Relaxed structures from a DFT study of self-trapped holes (a peroxide at charge +2) in amorphous In-Ga-Zn oxide (In:Ga:Zn = 2:3:1)

They can include metastable forms and reference structures, such as a clean host or a free molecule. Learned potentials proposed many of the starting structures, and made any amorphous part.

A periodic cell (Ga36In24O102Zn12, charge +2), relaxed in r2SCAN:
174
Lattice="12.9499 0 0 0 12.9499 0 0 0 12.9499" pbc="T T T"
O 7.73 2.389 0.016
O 8.027 6.414 0.148
Ga 0.292 0.115 0.196
O 4.708 0.781 0.236
O 0.201 6.765 0.219
In 11.495 3.138 0.344
Zn 9.954 10.425 0.462
O 6.338 8.798 0.59
O 0.157 1.925 0.748
Zn 9.75 5.816 0.677
O 6.725 11.434 0.89
O 1.745 12.121 0.971
In 6.617 5.292 1.222
O 2.527 2.621 1.397
O 3.009 5.524 1.355
O 9.477 12.096 1.523
O 10.088 2.063 1.634
In 12.236 8.396 1.599
In 3.192 0.582 1.697
O 5.513 3.54 1.669
O 12.18 12.556 1.746
Ga 8.316 2.514 1.789
O 1.853 8.543 1.783
Ga 7.731 12.527 1.898
O 12.36 4.328 1.975
In 1.04 5.704 1.965
O 10.468 6.978 1.958
In 3.901 7.806 2.047
Ga 6.609 9.853 2.096
O 8.303 4.318 2.215
O 10.145 9.637 2.241
Ga 10.906 0.694 2.549
O 5.601 6.543 2.514
O 7.285 1.187 2.563
In 0.678 2.552 2.716
In 3.717 3.986 2.655
O 4.928 9.577 2.791
O 4.546 12.518 2.919
O 7.718 8.481 3.03
Ga 9.535 8.158 3.145
In 0.654 11.747 3.082
O 0.082 7.045 3.175
O 12.795 9.727 3.223
O 1.721 0.711 3.308
Ga 9.542 11.087 3.28
O 7.577 11.233 3.347
Zn 11.456 5.872 3.369
Zn 5.729 0.898 3.743
O 12.008 1.769 3.704
O 1.631 4.214 3.66
Ga 1.496 8.74 3.71
Ga 4.046 10.916 3.696
Ga 6.71 7.146 3.831
O 4.293 2.2 4.02
O 3.049 7.73 3.997
O 2.247 10.652 4.015
O 10.171 12.701 3.989
Ga 8.477 4.317 4.093
O 9.165 2.527 4.533
O 4.329 4.888 4.496
O 8.097 6.129 4.528
O 10.277 4.907 4.576
O 10.654 7.575 4.558
Zn 2.707 1.359 4.848
O 9.838 10.034 4.755
O 6.93 3.501 4.863
In 11.136 3.012 5.099
In 11.82 9.373 5.146
Ga 5.132 3.421 5.178
Zn 6.839 11.568 5.191
O 12.537 11.696 5.234
O 5.796 7.639 5.312
O 4.911 11.133 5.314
Ga 1.34 4.436 5.526
In 3.892 6.632 5.508
O 6.663 0.611 5.6
O 0.814 8.795 5.615
Ga 9.63 6.502 5.696
Ga 10.987 12.746 5.656
Ga 7.837 2.101 5.761
O 2.288 2.978 6.087
O 12.5 4.333 6.054
O 1.889 6.078 6.115
O 2.303 0.338 6.411
O 11.177 1.437 6.481
Ga 9.375 10.021 6.537
O 7.517 10.261 6.507
In 1.251 11.528 6.486
O 8.753 8.011 6.604
Ga 6.863 8.325 6.637
O 5.243 2.858 6.897
Ga 1.045 7.521 6.913
Ga 4.273 10.629 6.934
O 9.916 11.896 6.922
O 11.101 9.575 7.196
Zn 5.66 0.716 7.447
O 10.002 5.817 7.412
O 2.587 10.309 7.442
Ga 2.234 1.868 7.532
O 8.39 2.524 7.467
O 4.344 6.026 7.489
O 5.336 9.194 7.482
O 12.345 7.038 7.638
Ga 12.001 5.143 7.696
Ga 4.949 4.333 7.981
O 5.154 11.819 8.09
O 6.931 7.302 8.242
O 3.901 1.349 8.348
In 10.214 1.917 8.296
Zn 6.645 10.569 8.266
Ga 8.772 6.969 8.421
O 2.165 7.751 8.388
In 11.338 11.303 8.427
O 0.395 11.723 8.416
O 0.69 4.839 8.616
O 0.974 1.822 8.847
O 7.053 0.772 8.896
O 11.273 3.712 8.88
O 3.418 3.819 8.941
O 6.52 4.319 8.919
In 4.896 7.722 8.897
In 2.478 5.752 9.079
Ga 7.253 2.626 9.16
Ga 11.67 7.822 9.192
O 11.064 0.345 9.305
O 9.841 8.301 9.323
In 1.98 9.599 9.493
O 8.018 10.812 9.51
O 3.489 0.909 9.715
Zn 0.209 3.343 9.712
O 12.694 9.253 9.716
Zn 4.278 11.912 9.865
In 1.099 0.077 9.956
O 8.581 5.954 10.002
O 4.058 9.279 10.023
O 8.866 2.815 10.149
O 4.447 6.123 10.173
Ga 7.44 12.479 10.197
Ga 3.988 2.662 10.252
In 10.126 4.711 10.352
O 11.715 6.301 10.4
Ga 9.228 9.709 10.37
O 2.469 11.508 10.384
In 6.584 5.726 10.54
O 10.689 10.871 10.487
O 5.765 2.45 10.655
O 6.518 7.865 11
O 5.867 11.98 11
O 1.88 6.198 11.097
Ga 10.755 12.815 11.05
O 8.806 0.035 11.319
Ga 12.448 10.128 11.404
Ga 0.146 5.801 11.551
O 12.521 12.129 11.63
O 0.261 3.87 11.72
O 1.309 9.578 11.722
O 1.498 1.01 11.799
Ga 8.98 1.865 11.751
O 3.282 3.405 11.827
O 10.801 1.573 11.915
In 4.928 9.029 11.901
O 8.886 9.362 12.125
In 3.652 5.598 12.16
O 5.713 4.92 12.292
O 10.249 4.484 12.404
Zn 2.364 11.073 12.38
Ga 7.636 8.073 12.481
Ga 1.671 2.687 12.555
In 5.579 2.665 12.726
Zn 1.762 8.051 12.788
O 4.164 10.722 12.846
Ga 5.376 12.074 12.774
O 3.719 7.631 12.86
O 11.661 9.589 12.943

A periodic cell (Ga36In24O102Zn12, charge +2), relaxed in HSE06:
174
Lattice="12.9499 0 0 0 12.9499 0 0 0 12.9499" pbc="T T T"
O 7.738 2.387 0.017
Ga 0.292 0.112 0.201
O 8.019 6.415 0.164
O 0.213 6.765 0.212
O 4.713 0.773 0.254
In 11.494 3.133 0.339
Zn 9.962 10.395 0.461
Zn 9.758 5.843 0.643
O 6.356 8.817 0.573
O 0.15 1.922 0.738
O 6.715 11.441 0.911
O 1.753 12.128 0.958
In 6.612 5.286 1.229
O 2.519 2.604 1.397
O 2.993 5.505 1.356
O 9.476 12.078 1.524
O 10.094 2.057 1.632
In 12.25 8.394 1.607
In 3.186 0.575 1.699
O 5.49 3.549 1.658
Ga 8.324 2.506 1.787
O 1.859 8.523 1.794
O 12.199 12.562 1.765
O 12.375 4.318 1.946
O 10.473 6.987 1.945
Ga 7.741 12.515 1.909
In 1.032 5.698 1.952
In 3.9 7.8 2.065
Ga 6.611 9.848 2.092
O 8.276 4.298 2.226
O 10.152 9.635 2.246
O 5.615 6.557 2.506
Ga 10.925 0.704 2.557
O 7.292 1.18 2.553
In 0.675 2.552 2.698
In 3.701 3.977 2.651
O 4.929 9.578 2.778
O 4.525 12.526 2.936
O 7.724 8.48 3.029
Ga 9.54 8.156 3.133
In 0.66 11.743 3.093
O 0.075 7.032 3.153
O 12.8 9.725 3.226
O 1.709 0.712 3.297
Ga 9.553 11.088 3.275
Zn 11.445 5.88 3.362
O 7.588 11.228 3.354
Zn 5.727 0.911 3.734
O 12.008 1.799 3.697
O 1.62 4.199 3.655
Ga 1.509 8.749 3.714
Ga 4.05 10.911 3.694
Ga 6.717 7.149 3.833
O 4.29 2.21 4.025
O 3.061 7.735 4.008
O 2.253 10.637 3.972
O 10.192 12.699 3.982
Ga 8.475 4.314 4.096
O 4.324 4.886 4.482
O 8.097 6.123 4.527
O 9.164 2.537 4.556
O 10.277 4.905 4.569
O 10.642 7.58 4.553
Zn 2.688 1.372 4.836
O 9.865 10.047 4.754
O 6.931 3.499 4.867
In 11.133 3.016 5.098
In 11.827 9.37 5.146
Ga 5.134 3.429 5.174
Zn 6.828 11.565 5.197
O 5.804 7.627 5.316
O 4.899 11.11 5.32
O 12.55 11.696 5.252
Ga 1.332 4.434 5.518
In 3.896 6.619 5.503
O 6.658 0.617 5.601
O 0.803 8.764 5.602
Ga 9.622 6.507 5.691
Ga 10.989 12.742 5.654
Ga 7.829 2.104 5.769
O 2.264 2.975 6.089
O 12.495 4.329 6.057
O 1.893 6.07 6.106
O 2.259 0.349 6.391
O 11.17 1.44 6.47
Ga 9.38 10.014 6.523
O 7.522 10.258 6.509
In 1.223 11.558 6.541
O 8.751 8.019 6.596
Ga 6.862 8.329 6.636
O 5.247 2.885 6.894
Ga 1.042 7.505 6.909
Ga 4.263 10.618 6.945
O 9.916 11.893 6.912
O 11.104 9.594 7.192
O 9.993 5.828 7.403
Zn 5.645 0.732 7.454
Ga 2.197 1.861 7.522
O 8.393 2.51 7.476
O 4.351 6.034 7.485
O 5.332 9.19 7.492
O 2.57 10.325 7.45
O 12.345 7.032 7.647
Ga 12.01 5.143 7.697
Ga 4.951 4.343 7.985
O 5.15 11.816 8.086
O 6.943 7.318 8.24
O 3.845 1.312 8.328
In 10.225 1.933 8.281
Zn 6.647 10.574 8.26
Ga 8.777 6.968 8.421
O 2.146 7.739 8.389
In 11.312 11.318 8.424
O 0.355 11.757 8.439
O 0.699 4.841 8.617
O 7.027 0.792 8.913
O 0.967 1.81 8.86
O 11.266 3.725 8.878
O 3.431 3.826 8.948
O 6.515 4.317 8.933
In 4.921 7.705 8.901
In 2.481 5.754 9.088
Ga 7.266 2.636 9.16
Ga 11.681 7.817 9.205
O 11.013 0.351 9.296
O 9.85 8.295 9.325
In 2 9.575 9.506
O 8.006 10.812 9.527
O 3.509 0.958 9.694
Zn 0.21 3.347 9.71
O 12.711 9.238 9.736
Zn 4.287 11.968 9.864
In 1.109 0.074 9.969
O 8.575 5.943 9.998
O 4.049 9.217 10.038
O 8.866 2.829 10.156
O 4.454 6.112 10.173
Ga 7.442 12.489 10.196
Ga 3.993 2.695 10.274
In 10.127 4.719 10.351
O 11.726 6.294 10.403
Ga 9.235 9.711 10.362
O 2.48 11.508 10.355
O 10.693 10.874 10.475
In 6.584 5.71 10.555
O 5.761 2.476 10.683
O 6.51 7.842 11.009
O 5.87 12.019 11.004
Ga 10.753 12.825 11.043
O 1.892 6.182 11.099
O 8.808 0.043 11.312
Ga 12.461 10.127 11.407
Ga 0.157 5.795 11.554
O 12.51 12.13 11.637
Ga 8.978 1.867 11.743
O 0.269 3.867 11.717
O 1.324 9.585 11.723
O 1.491 1.006 11.798
O 3.268 3.414 11.836
O 10.794 1.577 11.914
In 4.923 9.001 11.908
O 8.9 9.337 12.11
In 3.656 5.594 12.167
O 5.713 4.928 12.303
O 10.282 4.497 12.393
Zn 2.381 11.084 12.366
Ga 7.637 8.066 12.473
Ga 1.666 2.681 12.554
In 5.59 2.651 12.742
Zn 1.77 8.055 12.797
O 4.181 10.715 12.809
Ga 5.383 12.071 12.776
O 3.728 7.615 12.884
O 11.683 9.578 12.947

A periodic cell (Ga36In24O102Zn12), relaxed in r2SCAN:
174
Lattice="12.9499 0 0 0 12.9499 0 0 0 12.9499" pbc="T T T"
O 7.708 2.295 0.037
O 7.956 6.394 0.146
O 0.2 6.908 0.113
Ga 0.335 0.192 0.166
O 4.745 0.744 0.271
In 11.54 3.189 0.269
Zn 9.946 10.417 0.403
O 6.327 8.795 0.544
O 0.216 1.999 0.75
Zn 9.589 5.623 0.801
O 6.745 11.427 0.823
O 1.792 12.166 0.936
In 6.539 5.288 1.251
O 2.684 2.531 1.489
In 12.175 8.359 1.492
O 9.485 12.061 1.468
O 10.121 2.073 1.63
O 3.178 5.647 1.59
O 5.543 3.501 1.72
In 1.069 5.564 1.662
O 12.241 12.591 1.727
In 3.271 0.526 1.788
Ga 8.349 2.517 1.777
O 1.956 8.631 1.764
Ga 7.743 12.53 1.84
O 10.442 6.918 1.897
O 12.291 4.341 2
In 3.901 7.737 2.043
Ga 6.591 9.865 2.053
O 8.296 4.332 2.22
O 10.181 9.605 2.183
Ga 10.96 0.725 2.534
O 7.342 1.173 2.573
O 5.645 6.573 2.573
In 0.725 2.521 2.728
In 3.756 3.981 2.745
O 4.914 9.575 2.752
O 0.172 6.961 2.991
O 7.746 8.516 2.989
In 0.71 11.709 3.049
O 4.642 12.466 2.958
Ga 9.557 8.126 3.085
O 12.847 9.68 3.14
Ga 9.57 11.085 3.213
Zn 11.511 5.807 3.287
O 7.602 11.235 3.293
O 1.763 0.712 3.383
Ga 1.379 8.413 3.602
Zn 5.786 0.894 3.742
O 12.042 1.768 3.713
O 1.677 4.126 3.686
Ga 4.058 10.881 3.746
Ga 6.745 7.219 3.855
O 10.213 12.696 3.942
O 3.083 7.772 4.025
O 4.358 2.177 4.088
Ga 8.486 4.346 4.107
O 2.282 10.924 4.238
O 9.181 2.542 4.478
O 8.129 6.174 4.492
O 10.716 7.593 4.478
O 4.385 4.856 4.599
O 10.284 4.932 4.558
O 9.9 10.088 4.713
Zn 2.724 1.39 4.94
O 6.975 3.547 4.988
In 11.151 3.036 5.07
In 11.875 9.435 5.09
Zn 6.895 11.573 5.153
O 12.607 11.715 5.208
Ga 5.175 3.373 5.263
O 5.826 7.697 5.339
O 5.02 10.997 5.308
Ga 1.394 4.381 5.548
In 3.932 6.648 5.509
O 0.794 8.647 5.465
O 6.725 0.613 5.57
Ga 11.04 12.742 5.617
Ga 7.91 2.08 5.746
Ga 9.657 6.582 5.652
O 12.525 4.37 5.968
O 1.945 6.039 6.112
O 2.336 2.952 6.185
O 11.183 1.443 6.432
In 1.452 11.671 6.356
O 8.785 8.107 6.474
Ga 9.429 10.016 6.498
O 7.577 10.334 6.517
O 2.671 0.393 6.582
Ga 6.926 8.369 6.655
Ga 1.043 7.491 6.847
Ga 4.343 10.581 6.935
O 10.001 11.892 6.915
O 5.212 2.759 6.994
O 11.166 9.568 7.143
Zn 5.653 0.775 7.425
O 8.456 2.516 7.439
O 9.977 5.875 7.35
O 2.635 10.309 7.378
O 4.404 6.031 7.487
Ga 12.005 5.169 7.617
O 12.332 7.055 7.569
O 5.439 9.205 7.587
Ga 2.526 1.949 7.751
Ga 5.015 4.356 8.018
O 5.183 11.886 7.993
O 7.034 7.26 8.196
Zn 6.698 10.682 8.242
In 10.275 1.92 8.281
O 2.14 7.781 8.298
O 0.48 11.807 8.273
In 11.457 11.281 8.382
O 0.718 4.837 8.496
Ga 8.82 6.875 8.492
O 11.225 3.777 8.697
O 7.097 0.774 8.822
O 1.033 1.873 8.849
O 3.438 3.732 8.839
O 6.616 4.324 8.885
In 2.505 5.766 8.948
O 3.763 1.148 9.037
In 5.054 7.663 8.986
Ga 7.358 2.62 9.146
Ga 11.692 7.891 9.126
O 9.827 8.344 9.249
O 11.2 0.369 9.296
In 2.04 9.643 9.41
Zn 0.121 3.356 9.582
O 12.697 9.382 9.613
O 7.977 10.843 9.581
Zn 4.24 12.277 9.7
In 1.003 0.127 9.921
O 4.025 9.154 10.023
Ga 4.159 2.561 10.136
O 8.98 2.775 10.113
O 8.664 5.869 10.071
O 4.494 5.969 10.127
Ga 7.435 12.55 10.198
Ga 9.238 9.731 10.334
O 2.517 11.647 10.293
O 11.734 6.48 10.363
In 10.343 4.715 10.472
O 10.69 10.909 10.452
O 5.939 2.46 10.627
In 6.642 5.605 10.633
O 1.873 6.281 10.886
O 5.794 12.151 10.918
O 6.491 7.796 10.962
Ga 10.751 12.83 11.018
O 8.818 0.091 11.286
O 12.326 4.06 11.281
Ga 12.488 10.174 11.352
Ga 0.207 5.778 11.492
O 1.355 9.661 11.639
O 12.579 12.16 11.583
O 1.502 1.106 11.771
Ga 9.04 1.945 11.784
O 3.548 3.174 11.769
In 4.871 8.969 11.9
O 10.837 1.5 11.977
In 3.48 5.489 12.135
O 8.888 9.323 12.081
O 5.644 4.902 12.338
Zn 2.407 11.187 12.274
Ga 7.624 8.048 12.441
O 9.886 4.232 12.507
In 5.565 2.647 12.73
Ga 1.911 2.698 12.675
Ga 5.383 12.063 12.707
O 1.478 4.502 12.77
O 3.673 7.551 12.811
Zn 1.775 8.159 12.777
O 4.172 10.714 12.787
O 11.674 9.645 12.878
